| compound | system | theory | remark | ⁷¹Ga quadrupole coupling constant (C_Q) [MHz] | EFG tensor asymmetry |
|---|---|---|---|---|---|
| amorphous InGaZnO4 | Ga atom (bonded to 4 O; 2.07 Å from the defect) at an O vacancy (charge +2; the missing O was bonded to 1 Ga and 3 Zn; nearest metals Zn at 2.1 Å, Zn at 2.1 Å, Ga at 2.1 Å, Zn at 2.3 Å and Ga at 3.1 Å) | r²SCAN | such values missed their lab check; a learned potential made the glass | 13.1 | 0.26 |